Computed values

## orthorhombic LiAgCl2 (space group Pmn21)
DFT (r2SCAN) results
remark: without LO-TO splitting
maximum zone-center phonon frequency (no LO-TO splitting): 353 cm⁻¹

## Sr2In (space group Pnma)
r2SCAN, for the best-conducting or the mean polarisation results
remark: above a zero of ε1 at 0.93 eV that is too damped to count
lowest plasmon excitation energy (polarization-averaged or polarized along the best-conducting direction): 9.78 eV

## orthorhombic Li2BeGeO4 (space group Pmn21)
DFT (r2SCAN) results
net spin moment: 0.0 μ_B/atom

## monoclinic Na8HfMo6O24 (space group P21/c)
hybrid DFT (HSE06) results
calculated min. direct gap: 5.60 eV

## CuBeAlTe3 (space group I-42d)
hybrid DFT (HSE06) results
calculated min. direct gap: 2.35 eV
bandgap calculated with spin–orbit coupling (SOC): 2.09 eV

## Cs2Te2O5 (space group Amm2)
HSE06 with spin-orbit coupling results
Rashba parameter at the valence band maximum (HSE06): 0.21 eV Å
HSE06 overall share of conduction-band-edge spins along a single axis: 98 %
offset of the smallest direct gap above the band gap from the HSE06 hybrid functional with spin-orbit interaction: 0.00 eV
overall uniaxial spin fraction at the valence band maximum in HSE06: 51 %
valley splitting Δv of the valence band edge at the HSE06 level: 0.000 meV

## hexagonal NaBaP (space group P63/mmc)
r2SCAN+rVV10 results
formation energy per atom: -0.9 eV/atom

## P2S (space group Imm2)
DFT (r2SCAN) results
net spin moment: 0.0 μ_B/atom

## hexagonal Zr6CoSn2 (space group P-62m)
PBEsol, Reuss's bound at 300 K results
PBEsol-calculated K_Reuss at 300 K: 115 GPa

## orthorhombic Ca2CdP2 (space group Cmc21)
r2SCAN+rVV10 results
remark: without LO-TO splitting
maximum zone-center phonon frequency (no LO-TO splitting): 300 cm⁻¹

## monoclinic LiSbO2 (space group C2/c)
DFT (r2SCAN) results
high-frequency dielectric constant ε∞ (r2SCAN): 4.80

## orthorhombic Li2HgBr4 (space group Pmn21)
DFT (r2SCAN) results
ε∞: 3.39

## rhombohedral SrHgS2 (space group R-3m)
DFT (r2SCAN) results
cell volume per atom: 34 Å3/atom

## α-SnO (space group P4/nmm)
vdW-DF-cx results
density: 6.50 g/cm3
signed distance to the hull of all other phases (positive above): -31 meV per atom
density of states at the Fermi energy: 0.03 per eV per atom
measured: density 6.25 g/cm³ (tetragonal, PbO (red) type)

## trigonal CdSn4Te5 (space group P3m1), start: r²SCAN
GW (G0W0 from r2SCAN) results
calculated VBM–CBM gap: 0.9 eV

## ZrTaO3(BO3) (space group R3)
r2SCAN, of the electrons alone, at long wavelengths results
birefringence: 0.079
index of refraction: 2.065